SevenNet-l3i5 (machine-learned potential) gives Pd substituting for Au in NaAuGe [Imm2] (1 in 8) a substitution energy of -0.09 eV.
SOGGA11 gives cobalt on the ruthenium site in Nb-Ru-Ni-Al compound NbRuNiAl [I-4m2] (sublattice concentration 1/8) (remark: doubtful: it includes the strain energy of another functional's geometry) a substitution energy of 0.46 eV.
DFT-r2SCAN gives niobium on the zirconium site (next to 2 C and 4 N) in ZrHfCN [P4mm] (sublattice concentration 1/12) a substitution energy of 1.43 eV.
DFT-PBEsol gives tin on the gallium site (5-fold site) in K-Ga compound KGa3 [F222] (sublattice concentration 1/18) a substitution energy of 0.46 eV.
DFT-PBEsol gives cobalt on the nickel site in Zr-Fe-Ni compound Zr4FeNi [I422] (sublattice concentration 1/4) a substitution energy of 0.11 eV.
r2SCAN+rVV10 gives gold on the cobalt site (site 2 of 3) in strontium ruthenium cobalt germanide Sr2RuCo3Ge4 [C222] (sublattice concentration 1/9) (remark: doubtful: it includes the strain energy of another functional's geometry) a substitution energy of -0.24 eV.
r2SCAN+D3(BJ) predicts that Br substituting for S (site 2 of 3) in PtTa2S6 [C2/m] (1 in 18) has a substitution energy of 0.50 eV.
DFT-r2SCAN gives Fe substituting for Ga in V2GaC [P63/mmc] (1 in 8) a substitution energy of 1.02 eV.
DFT-PBEsol predicts that tellurium on the magnesium site in Cu2MgSiS4 [Pmn21] (sublattice concentration 1/4) has a substitution energy of 4.38 eV.
MS-PBEl gives lutetium on the titanium site in rock-salt TiC [Fm-3m] (sublattice concentration 1/16) (remark: doubtful: it includes the strain energy of another functional's geometry) a substitution energy of 2.18 eV.
PET-MAD-S 1.6 (machine-learned potential) gives arsenic on the silicon site (next to 4 Ir and 1 Si) in lanthanum iridium rhodium silicide La2Ir3RhSi4 [C222] (sublattice concentration 1/12) a substitution energy of 0.65 eV.
DFT-r2SCAN gives selenium on the iodine site in Sr2RbO6I [R-3] (sublattice concentration 1/4) (remark: doubtful) a substitution energy of 1.11 eV.
PET-OMat-S (machine-learned potential) predicts that cobalt on the nickel site in Nb-Ni-Au compound Nb6NiAu [Pm-3] (sublattice concentration 1/4) has a substitution energy of 0.21 eV.
DFT (LDA) predicts that tin on the gallium site in yttrium gallium silicide Y2GaSi2 [P4/mbm] (sublattice concentration 1/6) (remark: doubtful: it includes the strain energy of another functional's geometry) has a substitution energy of 0.09 eV.
OFR2 predicts that lead on the scandium site (site 2 of 4) in yttrium scandium indium nitride YSc4InN6 [Pm] (sublattice concentration 1/16) has a substitution energy of 6.71 eV.
r2SCAN+rVV10 gives zirconium on the titanium site in ordered SrHf0.5Ti0.5O3 [C2/m] (sublattice concentration 1/4) a substitution energy of -0.45 eV.